DFT results

We ran DFT (PBE) on cubic ordered ZnSe0.75S0.25 in P-43m, #215 (remark: doubtful: it includes the strain energy of another functional's geometry) and found that its E_mix (ref. ZnS and ZnSe, both F-43m) is 7.257 meV per atom.
We ran DFT (PBE) on Zn2SeS in P-4m2 (remark: doubtful: it includes the strain energy of another functional's geometry) and found that its E_mix (ref. ZnS and ZnSe, both F-43m) is 10.00 meV per atom.